Simulation summary

Within r²SCAN ΔSCF on r²SCAN+rVV10 geometries, a surface Cu atom (bonded to O, and to O of the adsorbate; 0.6 Å below the adsorbate-free surface's top heavy atom) beside reacted CF3COOH (split into C2F3O2 (on Cu) and H (on O)) on clean Cu2O(111) slab (coverage 0.81 × 10¹⁴ cm⁻²) (remark: its lab check passed, but had no case like this; another termination may be more stable; the surface is metastable, as it has a lower form; includes a rearrangement of the slab; its calibration, in a metal, may not carry over; other products may be lower; less sure for a transition metal in a compound) is found to have a Cu 2p3/2 BE (vs. E_vac of the adsorbate-free surface, one-point calibration to experiment) of 937.59 eV.
Within RPBE ΔSCF on r²SCAN+rVV10 geometries, a surface Cu atom (bonded to 7 Cu, and to Si of the adsorbate; level with the adsorbate-free surface's top heavy atom; one of 2 alike) beside the adsorbed product of the step SiH2Cl2 → SiH2Cl* + Cl* on clean Cu(110) (coverage 0.93 × 10¹⁴ cm⁻²) (remark: its lab check passed, but had no case like this; the product may have lower forms) is found to have an EB(Cu 2p3/2) (EF = 0, calibrated to one experimental line) of 932.59 eV and a Cu 2p3/2 binding energy shift relative to the substrate peak of -0.22 eV.